HfWO₅ (hafnium tungsten oxide) in Pmn2₁, no. 31, -0.5% uniaxial strain along [100]
functional: HSE06@PBE
computed smallest direct gap: 2.532 eV